Crystal; Symmetry; System; Method; Net magnetic moment [μB per atom]
hexagonal Fe3SnTe2; #194; -; r2SCAN+rVV10; 1.24
trigonal MnAs2O6; #162; 120° spin-spiral state; WC; 0.00